With DFT (r2SCAN), we obtain for Ir in Fm-3m (strained along the (100) plane normal, no lateral cell relaxation) (remark: past the first instability in r2SCAN) a strain energy (at 12% tensile strain) of 310.4 meV/atom, a strain energy (at 15% tensile strain) of 450.8 meV/atom, a strain energy (at 18% tensile strain) of 602.2 meV/atom, a strain energy (at 21% tensile strain) of 759.0 meV/atom, a strain energy (at 24% tensile strain) of 917.2 meV/atom and a strain energy (at 27% tensile strain) of 1074.0 meV/atom. With DFT (r2SCAN), we obtain for a periodically ordered alloy containing 1 As_Si per 32 Si lattice sites in Si in Fd-3m (electrically neutral I-43m cell of Si<sub>31</sub>As, shear loading along [11-2] on (111), fully relaxed apart from the imposed shear) a strain energy (at 42% shear strain) of 346.5 meV/atom and a strain energy (at 45.5% shear strain) of 386.9 meV/atom. Calculations on Mo in Im-3m ((110)[1-10] shear loading, all other σ<sub>ij</sub> = 0) with DFT (r2SCAN) yield a strain energy (at 1.4% shear strain) of 1.5 meV/atom, a strain energy (at 3.5% shear strain) of 9.7 meV/atom, a strain energy (at 7% shear strain) of 38.9 meV/atom, a strain energy (at 10.5% shear strain) of 85.7 meV/atom, a strain energy (at 14% shear strain) of 146.3 meV/atom and a strain energy (at 15.8% shear strain) of 179.9 meV/atom. Calculations on Ru in P6<sub>3</sub>/mmc (compression ∥ [2-1-10], all other σ<sub>ij</sub> = 0) with DFT (r2SCAN) (remark: past the first instability in r2SCAN) yield a strain energy (at 14% compressive strain) of 648.5 meV/atom, a strain energy (at 15.3% compressive strain) of 791.7 meV/atom, a strain energy (at 16% compressive strain) of 870.0 meV/atom, a strain energy (at 16.2% compressive strain) of 898.1 meV/atom, a strain energy (at 16.5% compressive strain) of 925.7 meV/atom and a strain energy (at 17% compressive strain) of 979.4 meV/atom. With DFT (r2SCAN), we obtain for GaAs in F-43m (in tension along [221], other stresses relaxed) a strain energy (at 1% tensile strain) of 0.9 meV/atom, a strain energy (at 2.5% tensile strain) of 5.7 meV/atom, a strain energy (at 5% tensile strain) of 21.6 meV/atom, a strain energy (at 7.5% tensile strain) of 46.4 meV/atom, a strain energy (at 10% tensile strain) of 78.5 meV/atom and a strain energy (at 12.5% tensile strain) of 116.1 meV/atom. Calculations on TaN in P-6m2 (WC-type phase, under pure shear stress on (10-10) along [0001]) with DFT (r2SCAN) yield a strain energy (at 1.4% shear strain) of 1.7 meV/atom, a strain energy (at 3.5% shear strain) of 10.3 meV/atom, a strain energy (at 7% shear strain) of 40.4 meV/atom, a strain energy (at 10.5% shear strain) of 87.9 meV/atom, a strain energy (at 12.2% shear strain) of 116.6 meV/atom and a strain energy (at 14% shear strain) of 147.6 meV/atom. With DFT (r2SCAN), we obtain for NiAl in Pm-3m (in uniaxial strain normal to (100), lateral lattice held) (remark: run without spin, though a magnetic state lies lower at the highest stress) a strain energy (at 18% tensile strain) of 184.4 meV/atom. With DFT (r2SCAN), we obtain for LiNbO3 in R3c (LiNbO3-type structure, in tension along [0001], other stresses relaxed) (remark: past the first instability in r2SCAN) a strain energy (at 27.5% tensile strain) of 328.0 meV/atom. With DFT (r2SCAN), we obtain for Rh in Fm-3m (in shear on (001) along [100], other stresses relaxed) a strain energy (at 1.4% shear strain) of 1.6 meV/atom, a strain energy (at 3.5% shear strain) of 10.3 meV/atom, a strain energy (at 7% shear strain) of 40.0 meV/atom, a strain energy (at 10.5% shear strain) of 84.7 meV/atom, a strain energy (at 12.2% shear strain) of 110.2 meV/atom and a strain energy (at 14% shear strain) of 136.4 meV/atom. With DFT (r2SCAN), we obtain for In in I4/mmm (body-centred tetragonal structure, in tension along [110], other stresses relaxed) (remark: in r2SCAN the structure is unstable, or nearly so, even before it's strained) a strain energy (at 1% tensile strain) of 0.1 meV/atom, a strain energy (at 1.75% tensile strain) of 0.4 meV/atom, a strain energy (at 2.1% tensile strain) of 0.5 meV/atom and a strain energy (at 2.5% tensile strain) of 0.7 meV/atom. With DFT (r2SCAN), we obtain for Al in Fm-3m (in uniaxial strain normal to (111), lateral lattice held) a strain energy (at 1.2% tensile strain) of 1.1 meV/atom, a strain energy (at 3% tensile strain) of 6.4 meV/atom, a strain energy (at 6% tensile strain) of 23.3 meV/atom, a strain energy (at 9% tensile strain) of 47.8 meV/atom, a strain energy (at 12% tensile strain) of 78.0 meV/atom and a strain energy (at 15% tensile strain) of 112.0 meV/atom. Calculations on a periodically ordered alloy containing 1 Sc_In per 8 In lattice sites in InP in F-43m (In<sub>7</sub>ScP<sub>8</sub> (F-43m), uncharged cell, stretched in the [111] direction with all other strains free to relax) with DFT (r2SCAN) yield a strain energy (at 1% tensile strain) of 0.8 meV/atom, a strain energy (at 2.5% tensile strain) of 4.9 meV/atom, a strain energy (at 5% tensile strain) of 19.5 meV/atom, a strain energy (at 7.5% tensile strain) of 43.3 meV/atom, a strain energy (at 10% tensile strain) of 75.4 meV/atom and a strain energy (at 12.5% tensile strain) of 114.3 meV/atom. With DFT (r2SCAN), we obtain for TiSi<sub>2</sub> in Fddd (C54-type, b < a < c setting, uniaxial deformation normal to the (001) plane, zero transverse strain) a strain energy (at 1.2% tensile strain) of 2.7 meV/atom, a strain energy (at 3% tensile strain) of 15.8 meV/atom, a strain energy (at 6% tensile strain) of 56.7 meV/atom and a strain energy (at 9% tensile strain) of 115.2 meV/atom. Calculations on SiC in P6<sub>3</sub>mc (4H, uniaxial tensile stress along [10-11]) with DFT (r2SCAN) yield a strain energy (at 15% tensile strain) of 271.1 meV/atom, a strain energy (at 17.5% tensile strain) of 350.8 meV/atom, a strain energy (at 19.1% tensile strain) of 404.1 meV/atom and a strain energy (at 20% tensile strain) of 433.0 meV/atom. With DFT (r2SCAN), we obtain for Ge in Fd-3m ((111)[-1-12] shear loading, all other σ<sub>ij</sub> = 0) (remark: past the first instability in r2SCAN) a strain energy (at 24.5% shear strain) of 200.4 meV/atom, a strain energy (at 26.2% shear strain) of 224.6 meV/atom and a strain energy (at 28% shear strain) of 248.2 meV/atom. Calculations on C in Fd-3m (strained along the (111) plane normal, no lateral cell relaxation) with DFT (r2SCAN) yield a strain energy (at 1.2% tensile strain) of 3.0 meV/atom, a strain energy (at 3% tensile strain) of 18.1 meV/atom, a strain energy (at 6% tensile strain) of 67.4 meV/atom, a strain energy (at 9% tensile strain) of 139.7 meV/atom, a strain energy (at 12% tensile strain) of 226.1 meV/atom and a strain energy (at 12.8% tensile strain) of 250.6 meV/atom.